Computed values

GLLB-SC predicts that GaAlSb2 in R3m has an electron effective mass of 0.05 m₀.

vdW-DF2 gives AlB3N4 in Pmm2 (at 3 GPa) an electron effective mass of 0.97 m₀.

PBE gives CsNaF2 in R-3m ((0001) biaxial strain, ε = +1%) an electron effective mass of 0.45 m₀.

PBE predicts that MgCdZnO3 in P3m1 ((11-20) biaxial strain, ε = +2%) has an electron effective mass of 0.20 m₀.

LDA predicts that BaBiO2Cl in Cmcm ((001) plane strained biaxially by +2%, remaining dimensions unchanged) has an electron effective mass of 0.84 m₀.

PBEsol gives MgZnO2 in P3m1 (+1.5% strain along the [0001] axis, no transverse cell relaxation) an electron effective mass of 0.25 m₀.

r2SCAN predicts that Pb2F2ClBr in P4mm (uniaxial [100] strain of -3%) has an electron effective mass of 0.47 m₀.

PBE predicts that InGa3O6 in Cm ((100) biaxial strain, ε = +3.6%) has an electron effective mass of 0.18 m₀.

PBE+D3(BJ) predicts that kochkarite (PbBi4Te7) in P-3m1 (uniaxial [11-20] strain of +2.4%) (remark: doubtful: the gap is so narrow that the bands may be inverted) has an electron effective mass of 0.11 m₀. Experimentally, PbBi4Te7 (P-3m1) has an electron mass of 0.29 m_e (strongly degenerate n-type, plasma edge reflectivity).

PBEsol gives Zn3InScO6 in R3m an electron effective mass of 0.26 m₀.

r2SCAN predicts that SrPbTi2O6 in P4/mmm (-2% uniaxial strain along [001]) (remark: doubtful) has an electron effective mass of 0.69 m₀.

r2SCAN gives Tl2CO3 in C2/m (+1.5% biaxial strain in the (010) plane) (remark: doubtful) an electron effective mass of 0.53 m₀.

PBEsol gives Mg2GaAl3O8 in Cm an electron effective mass of 0.33 m₀.

r2SCAN+D3(BJ) gives MoTe4Br in P-1 (under 1 GPa pressure) an electron effective mass of 0.40 m₀.

PBEsol predicts that ScAl2BP4 in P3m1 (remark: doubtful) has an electron effective mass of 0.97 m₀.

PBEsol gives In3GaAl2N6 in Cm an electron effective mass of 0.12 m₀.